amorphous HfO2 with 6.7 OH groups/nm², surface O atom (bonded to H and Hf, and to Al of the adsorbate; donating an H bond to O; 0.1 Å below the adsorbate-free surface's top heavy atom) beside the adsorbed product of the step O-H* + AlEt3 → O-AlEt2* + C2H6, adsorption density 0.84 nm⁻² | HSE06 ΔSCF on r2SCAN+rVV10 geometries (remark: its lab check passed, but had no case like this; one small patch, and a learned potential made the glass; the product may have lower forms) | O 1s core-electron binding energy (CEBE) from the adsorbate-free substrate's vacuum level on a scale anchored to one measured line: 536.10 eV | O 1s relative binding energy (substrate line set to zero): 1.75 eV
clean C54 TiSi2(001) surface, O atom (bonded to H, and to Ti of the surface) of intact adsorbed OH, adsorption density 0.64 nm⁻² | PBEsol ΔSCF on r2SCAN+rVV10 geometries (remark: its lab check passed, but had no case like this; the thin slab distorts; the surface is metastable, as it has a lower form) | O 1s binding energy (referenced to the Fermi level, calibrated to one measured line): 531.03 eV
amorphous Al2O3 with 7.2 OH per nm², surface O atom (bonded to H and 2 Al; donating an H bond to Cl; 2.4 Å below the adsorbate-free surface's top heavy atom) beside reacted SiMe3Cl (split into C3H9Si (on O) and Cl (with no bond to the surface)), coverage 0.90 per nm² | PBEsol ΔSCF on r2SCAN+rVV10 geometries (remark: its lab check passed, but had no case like this; one small patch, and a learned potential made the glass; the surface is metastable, as it has a lower form; other products may be lower) | O 1s core-electron binding energy (CEBE) from the adsorbate-free substrate's vacuum level on a scale anchored to one measured line: 538.03 eV | O 1s relative binding energy (substrate line set to zero): 1.99 eV
W(110)/a-SiO2/W(110) stack with 1.8 extra O atoms per nm², O atom (bonded to 1 Si at 1.65 Å and 3 W at 2.17 to 2.25 Å; 1.4 Å outside the electrode's outer plane) in a stack | r2SCAN ΔSCF (remark: atoms' shifts narrowly missed their lab check; one small model of the interface; the stack has a lower, rebuilt form; the oxide's binding energies are probably too high) | O 1s binding energy relative to the Fermi level, calibrated to one measured line: 532.32 eV
bare (010) surface of NiSi (space group Pnma, b < a and b < c), O atom (bonded to N, and to Si of the surface) of intact adsorbed NO, adsorption density 0.89 nm⁻² | RPBE ΔSCF on r2SCAN+rVV10 geometries (remark: its lab check passed, but had no case like this; the thin slab distorts; the surface is metastable, as it has a lower form; at best metastable, as a reacted form is lower) | O 1s binding energy (referenced to the Fermi level, calibrated to one measured line): 531.08 eV
monoclinic ZrO2(010) slab contacted on both sides by TiN(001), O atom (bonded to 2 Zr at 1.99 to 2.01 Å and 1 Ti at 2.05 Å; 2.0 Å into the monoclinic ZrO2(010) from the electrode's outer plane) in a stack | r2SCAN ΔSCF (remark: atoms' shifts narrowly missed their lab check; one small model of the interface; the stack has a lower, rebuilt form; the stack's own moments are left out; the oxide's binding energies are probably too high) | O 1s binding energy relative to the Fermi level, calibrated to one measured line: 530.98 eV
SiO2(101) (α-cristobalite, single SiOH: 4.9 nm⁻²), O atom (in C6H21HfN3O4Ta; bonded to H and Ta; donating an H bond to O; one of 3 alike) of the adsorbed product of the step Ta-O-H* + Hf(NMe2)4 → Ta-O-Hf(NMe2)3* + HNMe2 (earlier: TaCl5 binds at O-H and loses Cl as HCl, then H2O replaces the grafted group's Cl with OH, releasing HCl (four times)), adsorption density 0.61 nm⁻² | HSE06 ΔSCF on r2SCAN+rVV10 geometries (remark: its lab check passed, but had no case like this; the product may have lower forms) | O 1s core-electron binding energy (CEBE) from the adsorbate-free substrate's vacuum level on a scale anchored to one measured line: 536.78 eV | O 1s relative binding energy (substrate line set to zero): -1.17 eV
(0001) face of wurtzite-structure ZnO after hydroxylation, carrying 5.6 OH bridges per nm², surface O atom (bonded to H and Zn, and to Ga of the adsorbate; donating an H bond to O; 0.4 Å above the adsorbate-free surface's top heavy atom) beside the adsorbed product of the step O-H* + GaMe3 → O-GaMe2* + CH4, adsorption density 0.92 nm⁻² | PBEsol ΔSCF on r2SCAN+rVV10 geometries (remark: its lab check passed, but had no case like this; the slab has an unscreened polarization field; the slab's own field lowers the top's lines by roughly 0.2 eV against the substrate's; the product may have lower forms) | O 1s core-electron binding energy (CEBE) from the adsorbate-free substrate's vacuum level on a scale anchored to one measured line: 534.49 eV | O 1s relative binding energy (substrate line set to zero): 0.96 eV